We ran DFT-r2SCAN on Fe<sub>2</sub>CoNiN (P4/mmm) and found that its reflectance (450 nm) is 43 %, its reflectance (550 nm) is 47 %, its reflectance (633 nm) is 51 % and its reflectance (650 nm) is 52 %.
When LaNiRh<sub>2</sub>B (P4/mmm) is calculated with DFT-r2SCAN, the reflectance (450 nm) is 48 %, the reflectance (550 nm) is 55 %, the reflectance (633 nm) is 58 % and the reflectance (650 nm) is 57 %.
When Ni<sub>4</sub>AlSi<sub>2</sub> (P2<sub>1</sub>/m) is calculated with DFT-r2SCAN, the reflectance (450 nm) is 41 %, the reflectance (550 nm) is 47 %, the reflectance (633 nm) is 51 % and the reflectance (650 nm) is 53 %.
When Ba<sub>4</sub>SrInAl<sub>5</sub> (P-6m2) is calculated with DFT-r2SCAN, the reflectance (450 nm) is 46 %, the reflectance (550 nm) is 49 %, the reflectance (633 nm) is 51 % and the reflectance (650 nm) is 51 %.
When Sr<sub>3</sub>LaRh<sub>8</sub> (R3m) is calculated with DFT-r2SCAN, the reflectance (450 nm) is 47 %, the reflectance (550 nm) is 66 %, the reflectance (633 nm) is 71 % and the reflectance (650 nm) is 71 %.
When Ta<sub>4</sub>InC<sub>2</sub>S (P-6m2) is calculated with DFT-r2SCAN, the reflectance (450 nm) is 45 %, the reflectance (550 nm) is 48 %, the reflectance (633 nm) is 57 % and the reflectance (650 nm) is 59 %.
When Zr5Si3 (I4/mcm) is calculated with DFT-r2SCAN, the reflectance (450 nm) is 46 %, the reflectance (550 nm) is 43 %, the reflectance (633 nm) is 45 % and the reflectance (650 nm) is 46 %.
We ran r²SCAN+rVV10 on RaAs<sub>3</sub> (C2/m) and found that its reflectance (450 nm) is 36 %, its reflectance (550 nm) is 39 %, its reflectance (633 nm) is 36 % and its reflectance (650 nm) is 36 %.